First-principles data

## tetragonal scheelite BiVO4, +1.5% isotropic strain within the (110) plane
r2SCAN+rVV10 results
calculated VBM–CBM gap: 2.5 eV